DFT results

* Bi1 Cs1 Tl2 (space group Pmmn): r²SCAN+rVV10 5p orbital population per Cs atom (occupied states) 5.9, DOS-weighted average of E − E_F over occupied Cs 5p states -10.13 eV, 6s orbital population per Tl atom (occupied states) 1.7, DOS-weighted average of E − E_F over occupied Tl 6s states -6.08 eV, 6p orbital population per Tl atom (occupied states) 1.5, 6s orbital population per Bi atom (occupied states) 1.7
* Na4 Ni7 O24 P6 (space group Cm): r²SCAN+U ΔE_f -2.13 eV per atom
* AuInSn (space group P42/mmc): r2SCAN average net Bader charge per Au atom -1.04 e, average net Bader charge per In atom 0.57 e, average net Bader charge per Sn atom 0.47 e
* C3H10BF4N (space group P21/m): r²SCAN+rVV10 2p orbital population per C atom (occupied states) 3.2, DOS-weighted average of E − E_VBM over occupied C 2p states -2.24 eV, 1s orbital population per H atom (occupied states) 0.7, DOS-weighted average of E − E_VBM over occupied H 1s states -3.72 eV, 2p orbital population per B atom (occupied states) 0.8, DOS-weighted average of E − E_VBM over occupied B 2p states -4.00 eV
* As1 Bi1 C2 Nb4 (space group P-6m2): r2SCAN Im ε_inter at ħω = 0.5 eV 65, Im ε_inter at ħω = 0.75 eV 46, Im ε_inter at ħω = 1 eV 32, Im ε_inter at ħω = 1.25 eV 40, Im ε_inter at ħω = 1.5 eV 36, Im ε_inter at ħω = 2 eV 22
* Ce1 Co9 Si4 (space group I4/mcm): r2SCAN modulus of elasticity in shear 68.4 GPa, Young's modulus 184 GPa, Poisson's ratio 0.34, density 7.60 g/cm3, incompressibility K 194 GPa, universal anisotropy 1.1
* Li3Ce2AgSe6 (space group C2/m): r2SCAN ΔE_hull 41 meV atom⁻¹, cohesive energy E_c 4.03 eV per atom, density 5.26 g/cm3
* Al2 O8 Sc1 Sr3 (space group C2/c): r2SCAN average net Bader charge per Sr atom 1.62 e, average net Bader charge per Sc atom 2.11 e, average net Bader charge per Al atom 2.54 e, average net Bader charge per O atom -1.51 e
* La6Ir3Ag (space group P21/m): r2SCAN average net Bader charge per La atom 1.26 e, average net Bader charge per Ir atom -2.08 e, average net Bader charge per Ag atom -1.34 e
* Cd1 O6 Ru1 Te1 (space group P-31c): r2SCAN V/N 12.5 A^3/atom
* ScZrNiPt (space group F-43m): r2SCAN Im ε_inter at ħω = 0.5 eV 95, Im ε_inter at ħω = 0.75 eV 26, Im ε_inter at ħω = 1 eV 18, Im ε_inter at ħω = 1.25 eV 14, Im ε_inter at ħω = 1.5 eV 12, Im ε_inter at ħω = 2 eV 9.7
* AgAlCr4S8 (space group F-43m): r2SCAN mean-field transition temperature T_MF 257 K, Curie-Weiss temperature θ_CW 219 K, width of the magnon spectrum 61 meV, spin-wave velocity v_sw (maximum) 2.5 km s⁻¹
* Ca1 Ge3 Se4 (space group Pm): r2SCAN ΔE_hull 72 meV atom⁻¹, cohesive energy E_c 3.67 eV per atom, density 4.81 g/cm3
* CrSeS (space group P-6m2): r²SCAN+rVV10 ΔE_f -0.61 eV per atom
* Ba3RuN3 (space group P63/m): r2SCAN 5p orbital population per Ba atom (occupied states) 6.0, DOS-weighted average of E − E_F over occupied Ba 5p states -13.82 eV, 4d orbital population per Ru atom (occupied states) 6.3, DOS-weighted average of E − E_F over occupied Ru 4d states -4.18 eV, 2p orbital population per N atom (occupied states) 4.3, DOS-weighted average of E − E_F over occupied N 2p states -3.60 eV
* V3Ir2Pt (space group Imma): r2SCAN worst-axis ρ_0λ 16.4 ×10⁻¹⁶ Ω m², spin polarization of the current -4 %